Calculated properties

Ge3P4 (P-43m) | r2SCAN | volume per atom: 20.4 Å³/atom
tetragonal LiCuO2 (I4_1/amd) | r2SCAN+U+rVV10 | bulk modulus B: 146 GPa
rhombohedral Ba2PbSbO6 (R-3) | r2SCAN+rVV10 | magnetic moment per atom: 0.00 Bohr magnetons per atom
trigonal GeSb2 (P-3m1) | G₀W₀@r2SCAN | G0W0 electron lifetime at 2 eV: 11.3 fs | G0W0 electron inelastic mean free path at 2 eV: 17.2 nm | G0W0 electron inelastic mean free path at 5 eV: 3.7 nm | hot-hole lifetime at 2 eV (G0W0): 9.6 fs | hole IMFP at 2 eV (G0W0): 11.3 nm
monoclinic Sb2Te3 (C2/m) | r2SCAN+rVV10 | density: 6.25 g/cm3 | formation energy with respect to competing phases: -31 meV atom⁻¹ | cohesive energy of the solid: 2.75 eV atom⁻¹ [experiment: Sb2Te3 (R-3m): density 6.5 g/cm³ (300 K), cohesive energy 2.53 eV per atom (heats of formation)]
EuDy2Ta2WN6 (Cmcm) | r2SCAN | density: 12.70 g/cm3 | formation energy with respect to competing phases: 103 meV atom⁻¹ | electronic DOS g(E_F): 0.07 per eV per atom
rhombohedral Cs4Sr4(AsO3)3(BO3) (R3) | r2SCAN | magnetic moment per atom: 0.00 Bohr magnetons per atom
orthorhombic Si3O6S (Cmm2) | r2SCAN+rVV10 | volume per atom: 16.9 Å³/atom
tetragonal Bi5O5ICl4 (P4/ncc) | r2SCAN+rVV10 | magnetic moment per atom: 0.00 Bohr magnetons per atom
rhombohedral ZnAlAsSe (R3m) | r2SCAN+rVV10 | density: 4.53 g/cm3 | formation energy with respect to competing phases: 1 meV atom⁻¹ | cohesive energy of the solid: 3.51 eV atom⁻¹
SbBr4 (Cmmm) | r2SCAN+rVV10 | formation energy: -0.48 eV atom⁻¹
tetragonal Mo2MnB2 (P4/mbm), (310) surface plane | r2SCAN | specific surface energy: 3.20 J m⁻²